DFT results

Q: What does DFT-r2SCAN give for Rh6Cu5Sb in Cmmm?
A: The ħω_p is 4.28 eV, the root mean square (RMS) electron velocity on the Fermi surface is 3.05 ×10⁵ m/s, the λ × ρ0 is 10.3 ×10⁻¹⁶ Ω m², the ωp,min is 4.09 eV, the maximum plasma frequency is 4.47 eV and the ρλ product along the best axis is 9.29 ×10⁻¹⁶ Ω m².

Task: estimate the DFT-r2SCAN result for SnPd5Li2 in I4/mmm, tetragonal.
Answer: ħω_p 3.79 eV, root mean square (RMS) electron velocity on the Fermi surface 5.11 ×10⁵ m/s, λ × ρ0 18.3 ×10⁻¹⁶ Ω m², ωp,min 3.58 eV, maximum plasma frequency 4.18 eV and ρλ product along the best axis 15.0 ×10⁻¹⁶ Ω m²

Task: estimate the DFT-r2SCAN result for GaRhNiMg in F-43m, cubic.
Answer: ħω_p 5.32 eV, root mean square (RMS) electron velocity on the Fermi surface 5.57 ×10⁵ m/s and λ × ρ0 12.1 ×10⁻¹⁶ Ω m²

Task: estimate the DFT-r2SCAN result for NiMgCa in P-62m, hexagonal.
Answer: ħω_p 3.93 eV, root mean square (RMS) electron velocity on the Fermi surface 5.48 ×10⁵ m/s, λ × ρ0 18.3 ×10⁻¹⁶ Ω m², ωp,min 3.71 eV, maximum plasma frequency 4.04 eV and ρλ product along the best axis 17.7 ×10⁻¹⁶ Ω m²

Task: estimate the DFT-r2SCAN result for RhNi2Se2 in P-1, triclinic.
Answer: ħω_p 2.96 eV, root mean square (RMS) electron velocity on the Fermi surface 3.20 ×10⁵ m/s, λ × ρ0 19.6 ×10⁻¹⁶ Ω m², ωp,min 2.58 eV, maximum plasma frequency 3.27 eV and ρλ product along the best axis 16.6 ×10⁻¹⁶ Ω m²

Q: What does DFT-r2SCAN give for ordered Ta0.1875Nb0.8125 in Amm2, orthorhombic?
A: The ħω_p is 7.87 eV, the root mean square (RMS) electron velocity on the Fermi surface is 5.59 ×10⁵ m/s, the λ × ρ0 is 4.75 ×10⁻¹⁶ Ω m², the ωp,min is 7.86 eV, the maximum plasma frequency is 7.88 eV and the ρλ product along the best axis is 4.74 ×10⁻¹⁶ Ω m².

Task: estimate the DFT-r2SCAN result for YbCu4Al8 in I4/mmm.
Answer: ħω_p 4.39 eV, root mean square (RMS) electron velocity on the Fermi surface 6.89 ×10⁵ m/s, λ × ρ0 18.4 ×10⁻¹⁶ Ω m², ωp,min 4.20 eV, maximum plasma frequency 4.75 eV and ρλ product along the best axis 16.2 ×10⁻¹⁶ Ω m²

Q: What does DFT-r2SCAN give for Ti3CNS in P-3m1, trigonal?
A: The ħω_p is 2.84 eV, the root mean square (RMS) electron velocity on the Fermi surface is 3.05 ×10⁵ m/s, the λ × ρ0 is 20.5 ×10⁻¹⁶ Ω m², the ωp,min is 2.71 eV, the maximum plasma frequency is 3.10 eV and the ρλ product along the best axis is 18.3 ×10⁻¹⁶ Ω m².